First-principles data

KSbF₆ (R3̄, #148) by SevenNet-l3i5 (machine-learned potential) → softest optical mode frequency at q = 0 (negative if unstable) 45.17 1/cm
ScAl₂GaN₄ (scandium aluminum gallium nitride) (Cmmm, #65) by SevenNet-l3i5 (machine-learned potential) → softest optical mode frequency at q = 0 (negative if unstable) 135.1 1/cm
RbBaRhF₆ (rubidium barium rhodium fluoride) (F4̄3m, #216) by LDA → softest optical mode frequency at q = 0 (negative if unstable) 93.82 1/cm
MgNiGe₂ (magnesium nickel germanide) (Cmcm, #63) by MACE-MPA-0 (machine-learned potential) → softest optical mode frequency at q = 0 (negative if unstable) 23.02 1/cm
intermetallic Pd₅AuIn₄ (P4/mmm, #123) by MACE-MPA-0 (machine-learned potential) → softest optical mode frequency at q = 0 (negative if unstable) 37.82 1/cm
ScSbSTe2 (Imm2) by SevenNet-l3i5 (machine-learned potential) → softest optical mode frequency at q = 0 (negative if unstable) -121.9 1/cm
intermetallic HfNi₄Cd (F4̄3m, #216) by SevenNet-l3i5 (machine-learned potential) → softest optical mode frequency at q = 0 (negative if unstable) 106.9 1/cm
C10H18Br2N4S2Sn (P-1) by rVV10 (remark: doubtful: the cell isn't fully relaxed) → softest optical mode frequency at q = 0 (negative if unstable) -41.76 1/cm
SrCaPd₂In₄Si₂ (C2, #5) by PET-OMAD-S (machine-learned potential) → softest optical mode frequency at q = 0 (negative if unstable) 35.56 1/cm
intermetallic Sc₂Hf₃Fe (P6₃/mmc, #194) by r2SCAN → softest optical mode frequency at q = 0 (negative if unstable) 42.57 1/cm
montroydite (HgO), [100] axis strained uniaxially by +1.5% by PBEsol+D3(BJ) (remark: doubtful: it relaxed to a cell whose proportions differ from the given one's by over 8%) → softest optical mode frequency at q = 0 (negative if unstable) 43.36 1/cm
SrCu₃InO₄ (strontium copper indium oxide) (Ama2, #40) by SevenNet-l3i5 (machine-learned potential) → softest optical mode frequency at q = 0 (negative if unstable) -82.45 1/cm